DFT results

hexagonal lanthanum oxide (#164), (F_O–Si_La) defect complex, charge +1, spin 1/2, on the O site with 6 La at a mean 2.73 Å, about C1 symmetry, nucleus: La with 7 O at 2.40 to 2.86 Å, 3.8 Å from the atom with the most spin by r2SCAN on HSE06 geometries (remark: hardly checked against measurements for such a metal; this charge is never the stable one; the cell is far too small for this state; the orbital term is left out, and may be large; the isotropic part lacks core polarization) -> A_iso(¹³⁹La) 39.6 MHz, axial component T of the ¹³⁹La A-tensor (A∥ = a_iso + 2T) 10.2 MHz